DFT results

With r2SCAN, we obtain for a Zn atom (neighbours O at 1.94, 2.00 and 2.01 Å; H at 1.74 Å; nearest metal Zn at 2.74 Å; 1.74 Å from the defect) at an O vacancy holding one H (charge +1; as H on metal; the missing O was bonded to 2 In and 1 Zn; nearest metals Zn at 2.0 Å, In at 2.1 Å, In at 2.5 Å, Zn at 2.8 Å and Zn at 3.2 Å) in non-crystalline In-Zn oxide of metal composition In:Zn = 1:5 (remark: such values missed their lab check; a learned potential made the glass) a ⁶⁷Zn quadrupolar coupling constant C_Q of 11.6 MHz and an EFG tensor asymmetry of 0.76.
Calculations on substitutional nitrogen on the carbon site next to a carbon vacancy defect in 4H-silicon carbide (on the hexagonal site of C and the quasi-cubic site of C, net spin 0 μB at charge +1 and 1 μB at charge 0, in a metastable form at charge +1) with DD-r2SCAN (remark: such values missed their lab check) yield a Franck–Condon relaxation energy in charge state +1 after a vertical transition from charge state 0 of 0.56 eV, a Huang–Rhys factor in charge state +1, starting from the geometry of charge state 0 of 13, an effective phonon frequency ħΩ for charge state +1 in the +1/0 configuration coordinate diagram of 38 meV, a Franck–Condon relaxation energy in charge state 0 after a vertical transition from charge state +1 of 0.60 eV, a Huang–Rhys factor in charge state 0, starting from the geometry of charge state +1 of 13 and an effective phonon frequency ħΩ for charge state 0 in the +1/0 configuration coordinate diagram of 42 meV.
Calculations on the reaction HCl* + O* → OH* + Cl* on Mo/N-terminated β-Mo2N(001) with harmonic transition-state theory on optB88-vdW//rev-vdW-DF2 (remark: the same calculation in rev-vdW-DF2 missed its lab check on barriers; no saddle, as the path falls straight to the products) yield a 200 °C forward rate constant per site at unit coverages, log10(k/s⁻¹) of 11.3, a 300 °C forward rate constant per site at unit coverages, log10(k/s⁻¹) of 11.3, a 400 °C forward rate constant per site at unit coverages, log10(k/s⁻¹) of 11.3 and a log10 kb (s⁻¹ per site, unit coverages) at 300 °C of -0.8.
With LAK on r2SCAN geometries, we obtain for an In atom (with a share of the trapped electrons; neighbours O at 2.10, 2.14, 2.15 and 2.24 Å; nearest metal Zn at 2.85 Å; 4.5 Å from the defect) at interstitial H (charge -1; as a hydroxyl; nearest metals In at 2.6 Å, Zn at 2.6 Å, Zn at 2.6 Å, In at 2.7 Å and In at 2.8 Å) in amorphous multicomponent oxide with In, Ga and Zn cations in a mole ratio of 2:1:2 (remark: such values missed their lab check, which had only other elements; a learned potential made the glass; it may ionize in a larger cell; metals trap two of the electrons, and in HSE06 such forms are almost never as stable as charge +1) a nuclear quadrupole interaction constant C_Q(¹¹⁵In) of 248 MHz and an EFG tensor asymmetry of 0.66.